DFT results

Compound  Space group  Functional  Mean atomic volume [A^3/atom]
Nb2Mo2Co3  P3m1  r2SCAN  14